compound, symmetry, system, method, result
MgLiN, F-43m, -, PET-OMat-S (machine-learned potential), average volume per atom 10 Å^3/atom
4H-carborundum, -, +1.5% (0001) biaxial strain, MEAM (force field), strain energy per atom 9.136 meV atom⁻¹; average in-plane stress (σxx + σyy)/2 (tensile > 0) 9.239 GPa
Al1 Ni1 Zr1, "P-62m, No. 189", -1% (11-20) biaxial strain, DFT (PBEsol), calculated band gap 0.0 eV
PdPtTe2, P-3m1, "+2.4% uniaxial strain along [1-100], other dimensions held", revPBE, mean density of states in a window of roughly ±0.2 eV centred on EF 0.526 states/eV per atom